Task: estimate the r2SCAN result for neutral antisite Ir on the Pt sublattice (next to 2 Ir and 10 Pt) in Pt₇Ir (space group Fm-3m) (32 atoms per supercell).
Answer: mean outward shift of the defect site's first shell of neighbours -0.023 Å and largest shift of a host atom 0.043 Å